Computed values

Crystal  Symmetry  Method  Result
AuBa2Rh3Sn4  P-4m2  r2SCAN meta-GGA  mean Bader charge (Ba) 1.28 e; mean Bader charge (Rh) -0.91 e; mean Bader charge (Au) -0.88 e; mean Bader charge (Sn) 0.26 e
P2S3Se3Sn  R3  r2SCAN+rVV10  mean Bader charge (Sn) 1.48 e; mean Bader charge (P) 0.83 e; mean Bader charge (Se) -0.35 e; mean Bader charge (S) -0.70 e
Ir2Mg2Zn3  C2/m  r2SCAN meta-GGA  mean Bader charge (Mg) 1.59 e; mean Bader charge (Ir) -1.82 e; mean Bader charge (Zn) 0.15 e
AuBr2K5O2  Pbam  r2SCAN+rVV10  mean Bader charge (K) 0.81 e; mean Bader charge (Au) 0.09 e; mean Bader charge (O) -1.25 e; mean Bader charge (Br) -0.83 e
As2HgSn  I-42d  r2SCAN+rVV10  mean Bader charge (Hg) 0.13 e; mean Bader charge (Sn) 0.82 e; mean Bader charge (As) -0.47 e
CsGdZnTe3  Cmcm  r2SCAN+rVV10  mean Bader charge (Cs) 0.79 e; mean Bader charge (Gd) 1.76 e; mean Bader charge (Zn) 0.53 e; mean Bader charge (Te) -1.02 e
N8Si6Sr  Imm2  r2SCAN meta-GGA  mean Bader charge (Sr) 1.65 e; mean Bader charge (Si) 2.92 e; mean Bader charge (N) -2.40 e
CuEuO6Se2  C2/c  r2SCAN+U  mean Bader charge (Eu) 1.98 e; mean Bader charge (Cu) 0.97 e; mean Bader charge (Se) 2.03 e; mean Bader charge (O) -1.17 e
GeScSr  P4/nmm  r2SCAN meta-GGA  mean Bader charge (Sr) 1.29 e; mean Bader charge (Sc) 1.27 e; mean Bader charge (Ge) -2.56 e
Hf3Si  Pm-3m  r2SCAN meta-GGA  mean Bader charge (Hf) 0.59 e; mean Bader charge (Si) -1.76 e
La2RhY  Pnma  r2SCAN meta-GGA  mean Bader charge (La) 0.64 e; mean Bader charge (Y) 0.96 e; mean Bader charge (Rh) -2.24 e
Ni3Rh3Sc2  Pmmm  r2SCAN meta-GGA  mean Bader charge (Sc) 1.56 e; mean Bader charge (Ni) -0.28 e; mean Bader charge (Rh) -0.76 e